## LaPtPdAl2 (No. 129), (1 0 0) face, 6.5 Å film
r2SCAN meta-GGA results
mean distance to the nearest neighbour: 2.603 Å
distance between the film's outermost nuclei: 4.722 Å
shortest distance between two atoms: 2.422 Å

## LaYCu2Si2 (No. 164), (11-20) face, 4.1 Å film
r2SCAN meta-GGA results
mean distance to the nearest neighbour: 2.532 Å
distance between the film's outermost nuclei: 2.968 Å
shortest distance between two atoms: 2.364 Å

## Hf3Mn2Ag (No. 123), (1 1 0) face, 8.8 Å film
DFT (PBEsol) results
mean distance to the nearest neighbour: 2.632 Å
distance between the film's outermost nuclei: 6.729 Å
shortest distance between two atoms: 2.553 Å

## MnCo8 (No. 139), (0 0 1) face, 3.5 Å film
r2SCAN meta-GGA results
mean distance to the nearest neighbour: 2.416 Å
distance between the film's outermost nuclei: 2.443 Å
shortest distance between two atoms: 2.380 Å

## Ra2AuO3 (No. 71), (1 0 0) face, 7.7 Å film
r2SCAN meta-GGA results
mean distance to the nearest neighbour: 2.262 Å
distance between the film's outermost nuclei: 6.181 Å
shortest distance between two atoms: 2.075 Å

## D024 ZrPt3 (P63/mmc), (0001) surface, 16.2 Å film
r2SCAN meta-GGA results
mean distance to the nearest neighbour: 2.797 Å
distance between the film's outermost nuclei: 13.87 Å
shortest distance between two atoms: 2.766 Å

## KCNSe (No. 57), (0 1 0) face, 16.7 Å film
r2SCAN meta-GGA results
mean distance to the nearest neighbour: 1.766 Å
distance between the film's outermost nuclei: 15.97 Å
shortest distance between two atoms: 1.177 Å

## BaPt2Al2 (No. 129), (1 0 0) face, 4.4 Å film
r2SCAN meta-GGA results
mean distance to the nearest neighbour: 2.596 Å
distance between the film's outermost nuclei: 2.929 Å
shortest distance between two atoms: 2.459 Å

## La3Ir2PtSn3 (No. 189), (10-10) face, 19.4 Å film
r2SCAN meta-GGA results
mean distance to the nearest neighbour: 2.878 Å
distance between the film's outermost nuclei: 18.26 Å
shortest distance between two atoms: 2.679 Å

## Mg3La4Co2 (No. 10), (1 1 0) face, 13.2 Å film
r2SCAN meta-GGA results
mean distance to the nearest neighbour: 2.607 Å
distance between the film's outermost nuclei: 12.76 Å
shortest distance between two atoms: 2.131 Å

## HfRhCuZn (No. 216), (1 1 0) face, 10.9 Å film
r2SCAN meta-GGA results
mean distance to the nearest neighbour: 2.633 Å
distance between the film's outermost nuclei: 8.783 Å
shortest distance between two atoms: 2.577 Å

## Y3PtZn3Si2, (10-10) film, about 12 Å thick (on the ordered crystal's own axes), with Lu for the outermost Y
DFT (PBEsol) results
mean distance to the nearest neighbour: 2.659 Å
height between the outermost atoms: 10.46 Å
distance from a replaced site to the nearest atom of the rest of the film: 2.684 Å